formula; functional; remark; thermodynamic threshold (T = 0 K) [eV]
gas-phase ion-pair formation e⁻ + Mo(NtBu)2(NMe2)2 → Mo(NtBu)(NMe2)2⁻ + NtBu⁺ (rearranged) + e⁻; PBE0-D3(BJ)//ωB97X-D3(BJ); "not checked against measurements; the double hybrid and the other functionals disagree"; 10.20
dipolar dissociation (DD) channel e⁻ + CoFCl2 → Cl⁻ + [CoFCl]⁺ + e⁻ (gas phase); B2GP-PLYP-D3(BJ)//ωB97X-D3(BJ); not checked against measurements; 9.11
gas-phase ion-pair formation e⁻ + BMeBr2 → BBr2⁺ + CH3⁻ + e⁻; B2GP-PLYP-D3(BJ)//ωB97X-D3(BJ); not checked against measurements; 11.50
reaction Ga(O)H(g) + e⁻ → GaH(g) + O⁻(g); CCSD(T)//ωB97X-D3(BJ); not checked against measurements; 3.02